Computed values

compound & system & theory & remark & result \\
\hline
SiGe (space group F-43m) doped with 7.3×10²⁰ cm⁻³ Cd occupying 3.12% of the Ge sublattice & chemically ordered alloy, periodic neutral impurities, r2SCAN lattice of the undoped host, spin-orbit coupling neglected & HSE06 on r2SCAN geometries & not checked against measurements; its carriers are neither clearly free nor bound & E$_C$(doped) − E$_C$(undoped) with the host cores aligned 0.073 eV; spectral weight retained by the conduction band edge 97 %; proportion of the CBM wavefunction residing on Cd 1.1 % \\
2H-WSe$_2$ (space group P63/mmc) with Hf replacing 4.17% of the W atoms (6.7×10²⁰ cm⁻³) & layered bulk crystal, periodic neutral dopants, pristine r2SCAN+rVV10 cell, no SOC & TASK on r2SCAN+rVV10 geometries & not checked against measurements; its carriers are neither clearly free nor bound & E$_C$(doped) − E$_C$(undoped) with the host cores aligned 0.044 eV; spectral weight retained by the conduction band edge 95 %; proportion of the CBM wavefunction residing on Hf 0.3 % \\